Compound & Symmetry & observed & Theory & Computed energy band gap [eV] \\
\hline
AgNbMoO6 & Cm & - & HSE06 hybrid DFT & 2.32 \\
BaTl2In2 & I4/mmm & - & r2SCAN meta-GGA & 0.00 \\
La2TeF4 & R-3m & - & DD-r²SCANH with spin-orbit coupling & 3.70 \\
Bi2MoO6 & Aea2 & Bi2MoO6 (γ, Pca21): optical gap 2.7 eV & r2SCAN meta-GGA & 2.37 \\
SrHgO2 & R-3m & - & r2SCAN meta-GGA & 2.85 \\
Ca2Mg2Pd & I4/mmm & - & r2SCAN meta-GGA & 0.00 \\
Y2Ti3MoO12 & P2_1/c & - & HSE06 hybrid DFT & 3.72 \\
SiCH2Br2 & Cc & - & r²SCAN+rVV10 & 5.26 \\
Rb3CrN3 & Cmcm & - & r2SCAN meta-GGA & 0.26 \\
potassium silanide & R3m & - & HSE06 hybrid DFT & 3.50 \\
KPt2Se3 & R-3m & - & HSE06 hybrid DFT & 1.62 \\
Fe4(OH)F7 & P1 & - & r²SCAN+U & 2.88 \\